First-principles data

A neutral magnesium vacancy defect (Vac_Mg) in Ba5Mg2Sr5 (space group C2/m, No. 12) (36-atom supercell) was studied in PBEsol, where its density of states within about 0.4 eV of the Fermi level equals 1.443 states/eV per atom.